Computed values

* fcc Cu(331) surface: PBEsol γ_surf 1.90 J m-2; vs lab value: Cu (Fm-3m): mean surface energy 1.7 J/m² (approximate, solid-vapour)
* In3AlBi4(210) surface (space group P-43m, cubic): r2SCAN+rVV10 γ_surf 0.55 J m-2
* Fe5SiB2(105) surface (space group I4/mcm, tetragonal): r2SCAN γ_surf 2.51 J m-2
* SrSn3Se4(310) surface (space group Pm-3m, cubic): r2SCAN+rVV10 γ_surf 0.41 J m-2
* Ba4Bi3O10 (space group I4/mmm), (001) surface: r2SCAN γ_surf 0.69 J m-2
* MgHgZn2S4 (space group I-4), (103) surface: r2SCAN γ_surf 0.65 J m-2
* Mg3CdSe4 (space group Pmn21), (120) surface: r2SCAN+rVV10 γ_surf 0.55 J m-2
* Ca5CuSi3(10-12) surface (space group P63/mcm, hexagonal): r2SCAN (remark: perhaps lowered by a distortion) γ_surf 0.41 J m-2
* Sb4Te3Se3(20-1) surface (space group Cm, monoclinic): r2SCAN+rVV10 γ_surf 0.35 J m-2
* weberite-type La3TaO7 (space group Cmcm), (101) surface: r2SCAN (remark: may be polar) γ_surf 1.14 J m-2
* HfTiAl(10-13) surface (space group P63/mmc, hexagonal): r2SCAN γ_surf 2.15 J m-2
* AgInGeS4(101) surface (space group I-4, tetragonal): r2SCAN+rVV10 (remark: may be polar) γ_surf 0.64 J m-2
* Ga5GeAs3Te(111) surface (space group P1, triclinic): r2SCAN+rVV10 γ_surf 0.87 J m-2
* Pd4SnSb3(101) surface (space group Imm2, orthorhombic): r2SCAN γ_surf 0.84 J m-2
* Lu2MoO6(100) surface (space group C2/c, monoclinic): r2SCAN γ_surf 1.03 J m-2
* Ba2ZnSe3 (space group Pnma), (102) surface: r2SCAN+rVV10 γ_surf 0.67 J m-2
* GdMgSn (space group I4/mmm), (110) surface: r2SCAN γ_surf 0.98 J m-2
* Hg8Bi(-211) surface (space group P-1, triclinic): r2SCAN+rVV10 γ_surf 0.52 J m-2
* BiInTe (space group P-3m1), (0001) surface: r2SCAN γ_surf 0.05 J m-2
* rock-salt MgSe(100) surface: r2SCAN γ_surf 0.40 J m-2
* Hf2Se3(001) surface (space group Cc, monoclinic): r2SCAN+rVV10 γ_surf 0.89 J m-2
* Ag4Zn3(105) surface (space group I4/mmm, tetragonal): r2SCAN γ_surf 0.98 J m-2
* Cs2MnTe2(010) surface (space group Ibam, orthorhombic): r2SCAN γ_surf 0.12 J m-2
* cubic CdIn2S4(311) surface: r2SCAN (remark: may be polar) γ_surf 0.64 J m-2
* Mg4Te3S(11-23) surface (space group R3m, rhombohedral): r2SCAN+rVV10 γ_surf 0.56 J m-2
* Y4InN3(10-13) surface (space group P63/mmc, hexagonal): r2SCAN (remark: perhaps lowered by a distortion) γ_surf 1.48 J m-2
* Cs2SiSe2S(11-2) surface (space group C2/m, monoclinic): r2SCAN+rVV10 (remark: perhaps lowered by a distortion) γ_surf 0.27 J m-2
* CdSO4(112) surface (space group Cmcm, orthorhombic): r2SCAN γ_surf 0.40 J m-2
* PaPb3(221) surface (space group Pm-3m, cubic): r2SCAN γ_surf 0.71 J m-2
* Nd2Zn15Ge2(11-20) surface (space group R-3m, rhombohedral): r2SCAN γ_surf 0.91 J m-2
* Mn3Pd7(10-1) surface (space group C2/m, monoclinic): r2SCAN γ_surf 1.79 J m-2
* rhombohedral AgSbTe2(11-23) surface: r2SCAN+rVV10 (remark: perhaps lowered by a distortion) γ_surf 0.46 J m-2